{"formula": "K4NaCl5", "sg": "C2/m", "xc": "HSE06", "calculated smallest direct gap [eV]": 6.338}
{"formula": "magnesium metasilicate", "sg": "C2/m", "xc": "PBE", "calculated smallest direct gap [eV]": 4.783, "measured": "MgSiO3 (enstatite, Pbca): band gap 8.8 eV (300 K, normal-incidence specular reflectance)"}
{"formula": "quartz-type germanium(IV) oxide", "case": "(0001)-oriented surface, slab thickness = 9.5 Å", "xc": "PBEsol", "calculated smallest direct gap [eV]": 3.584, "measured": "bulk GeO2 (hexagonal, quartz type, P3121): band gap 6.6 eV"}
{"formula": "SnGe2SeTe2", "sg": "P3m1", "case": "(11-20)-oriented surface, slab thickness = 4.2 Å", "xc": "PBE", "calculated smallest direct gap [eV]": 0.956}
{"formula": "zinc germanium diarsenide", "case": "(110) surface slab, ≈8-Å-thick layer", "xc": "LDA", "calculated smallest direct gap [eV]": 0.844}
{"formula": "W3MoS6Se2", "sg": "Cm", "case": "2D form, 1 layer thick", "xc": "GLLB-SC", "calculated smallest direct gap [eV]": 2.360}
{"formula": "HfO2", "sg": "Pca21", "case": "(010) surface, 5.1 Å film", "xc": "LDA", "calculated smallest direct gap [eV]": 3.446, "measured": "bulk HfO2 (phase not stated): smallest direct gap 5.9 eV"}
{"formula": "SnGeH", "case": "sheet", "xc": "r²SCAN+rVV10", "calculated smallest direct gap [eV]": 0.164}
{"formula": "Li2GaAlO4", "sg": "C2/m", "xc": "HSE06@PBE", "calculated smallest direct gap [eV]": 6.885}
{"formula": "GaAlSb2", "sg": "R3m", "xc": "PBEsol+D3", "calculated smallest direct gap [eV]": 0.199}
{"formula": "MoSeTe", "sg": "P63mc", "case": "2D form, 3 layers thick", "xc": "MS2", "remark": "doubtful: the gap is so narrow that the bands may be crossed or inverted", "calculated smallest direct gap [eV]": 0.079}
{"formula": "wurtzite aluminium arsenide", "xc": "HSE06@PBE", "calculated smallest direct gap [eV]": 2.485, "measured": "AlAs (F-43m): smallest direct gap 3.1 eV"}
{"formula": "In3Al2P3As2", "sg": "Cm", "case": "(010)-oriented surface, slab thickness = 8.2 Å", "xc": "PBEsol", "calculated smallest direct gap [eV]": 1.383}
{"formula": "CoAlO3", "sg": "R-3", "xc": "PBEsol", "calculated smallest direct gap [eV]": 1.175}
{"formula": "bismuth orthophosphate", "sg": "Cmcm", "xc": "MS2", "calculated smallest direct gap [eV]": 4.262}
{"formula": "Ge2STe", "sg": "Cm", "xc": "PBE0@PBE", "calculated smallest direct gap [eV]": 1.234}